Computed values

crystal; case; functional; remark; layer-resolved density of states at EF for cation layer 7 [per eV per cation]; layer-resolved density of states at EF for cation layer 8 [per eV per cation]
short-circuited Pt(111)/wurtzite AlN(0001)/Pt(111) capacitor; 8 cation planes thick, fcc Pt strained to fit the film, abrupt single-domain model, with 1/3 N removed and 1/3 O added for each outermost cation at its top interface, polarized toward the top interface, planes counted from the interface that the polarization points away from; r2SCAN+rVV10; "not checked against measurements; an electrode reconstructed"; 0.0023; 0.012
a shorted capacitor of wurtzite Zn0.67Mg0.33O (0001) between Si-ended CoSi2(111) electrodes; 8 cation planes thick, ordered alloy with zigzag chains of the rarer cation, fluorite-type CoSi2 strained to fit the film, single domain, planes counted from the interface that the polarization points away from; r2SCAN+rVV10; "not checked against measurements; an electrode reconstructed; an interface reacted"; 0.00071; 0.0067